At the PBE+D3(BJ) level, a 2D sheet of germanium(IV) selenide (P-3m1, trigonal) (4 layers) shows a nearest-neighbor distance averaged over all atoms of 2.573 angstrom, a thickness between the outermost atoms of 20.99 angstrom and an average layer-to-layer distance of 5.982 angstrom.

According to PBEsol, a (110) slab of nickel disilicide (Fm-3m, cubic) (9.5 Å film) has a surface energy per unit area of 1.37 J/m².

According to PBE, the (11-20) surface of ScTlSe2 (R-3m) (5.8 Å film) (remark: doubtful: it includes the strain energy of another functional's geometry) has a surface energy per unit area of 0.58 J/m².

At the LDA (VWN) level, the (110) surface of RuNiAl2 (P4/mmm) (12.6 Å film) shows a mean density of states in a window of roughly ±0.2 eV centred on EF of 0.474 states/eV per atom.

At the PBE level, ordered Sn0.125Ge0.25Si0.625 (R3m, rhombohedral) shows a lattice constant a of 4.022 angstrom and a lattice constant c of 39.47 angstrom.

At the PBEsol level, a (010) slab of ordered Mg0.25Cd0.5Hg0.25Se (Cm, monoclinic) (6.4 Å film) shows an ionisation energy of 5.66 eV.

According to LDA, CN2NbTa2 (Amm2, orthorhombic) has a mean density of states in a window of roughly ±0.2 eV centred on EF of 0.235 states/eV per atom.

According to LDA, a neutral Ga vacancy in Cu2GaInO4 (P-3m1) (32-atom cell) has a net spin magnetization integrated over the cell of 3 μB and a maximum local spin moment of 0.269 μB.

At the LDA level, the (11-20) surface of ferroelectric LiNbO3 (R3c) (5.1 Å film) shows a surface energy per unit area of 1.22 J/m².

At the revTPSS level, AsIn3P2 (Imm2, orthorhombic) shows a harmonic average of the effective mass of holes over crystal directions of 0.076 m_0.

At the mBJ level, ordered Na0.75Li1.25O (P-43m, cubic) shows a theoretical bandgap energy of 6.07 eV.

According to PBEsol, the (010) surface of Ga3AlP2As2 (Cm) (7.9 Å film) has an ionisation energy of 5.26 eV.